Calculated properties

* hexagonal SiC (space group P63/mmc, hexagonal): SCAN (remark: doubtful: it includes the strain energy of another functional's geometry) enthalpy of formation 0.51 eV/atom; vs expt.: SiC (cubic, beta, F-43m): formation enthalpy = -65.3 kJ/mol (298.15 K)
* TaOS (space group Pmn21): r2SCAN meta-GGA (remark: doubtful: it includes the strain energy of another functional's geometry) enthalpy of formation -1.79 eV/atom